ordered AlSe₀.₆₂₅S₀.₃₇₅ (P3m1) / HSE06@PBE / calculated minimum vertical band gap: 3.168 eV
Hf₃SiO₈ (P4̄3m), on the lattice of Hf3TiO8 / DFT-PBE / nearest-neighbor distance averaged over all atoms: 1.923 angstrom / avg. NN distance at the Si site (4 neighbors): 1.697 angstrom
SrCaPb₂S₆ (strontium calcium lead sulfide) (I4̄2m) / SevenNet-l3i5 (machine-learned potential) / enthalpy of formation: -0.8 eV per atom
GaTi₆BSb (P6̄), +0.5% uniaxial strain along [0001] / DFT-PBE / calculated band-gap energy: 0.0 eV
Ti₃C₂Al MAX phase / DFT-PBEsol / enthalpy of formation: -0.8 eV per atom
NbN (Fm-3m) / DFT-PBEsol / cell parameter a: 4.378 angstrom / ρ_calc: 8.464 g/cm3 / nearest-neighbor distance averaged over all atoms: 2.189 angstrom / shortest distance between niobium and a neighbouring atom: 2.189 angstrom [experiment: a = 4.4 Å (fcc), density 8.43 g/cm³ (B1 (NaCl))]
BaPbZr₂O₆ (barium lead zirconium oxide) (Pmm2), +3% uniaxial strain along [001] / DFT (LDA) / cell parameter a: 4.083 angstrom / unit-cell edge length b: 8.160 angstrom / c-axis length: 4.283 angstrom / ρ_calc: 7.249 g/cm3 / minimum first-shell distance around Ba: 2.800 angstrom / maximum distance from Ba to its first-shell neighbors: 3.206 angstrom
K₂ZrWO₆ (potassium zirconium tungsten oxide) (P4/mmm) / revTPSS / DOS near E_F (about ±0.2 eV): 0.094 states/eV per atom
rock-salt GaP (Fm-3m) / DFT-PBEsol / compression modulus: 93 GPa [experiment: GaP (zincblende, F-43m): bulk modulus 87.4 GPa (EXAFS)]
NbW₂PdSi₅ (niobium tungsten palladium silicide) (Cm) / DFT-r2SCAN / enthalpy of formation: -0.2 eV per atom
SnScSe₂I (I4̄m2) / MACE-MPA-0 (machine-learned potential) / lowest zone-center optical phonon frequency (negative if imaginary): 32.62 cm⁻¹
Sr₂HfZrO₆ (strontium hafnium zirconium oxide) (P4/mmm) / WC (remark: doubtful: it includes the strain energy of another functional's geometry) / enthalpy of formation: -3.4 eV per atom
alpha-GeTe (R3m), +1% uniaxial strain along [11-20] / PET-MAD-S 1.6 (machine-learned potential) / total energy per atom referenced to zero strain: 0.531 meV/atom / σ_uniaxial (tensile > 0): 0.601 GPa
GaAlN2 (Cm), Cm order with 44% unlike pairs / DFT-r2SCAN (remark: doubtful: it includes the strain energy of another functional's geometry) / relative energy taking the Cm atomic ordering with 50% unlike-species pairs as zero: 0.754 meV/atom
Se3Cl2 (P21/c), +2.4% uniaxial strain along [100] / r2SCAN+D3(BJ) / volume per atom: 27 Å³/atom
potassium iron(II) fluoride (I4/mcm) / DFT-PBEsol / DOS near E_F (about ±0.2 eV): 0.790 states/eV per atom / spin polarization near the Fermi level: -100 %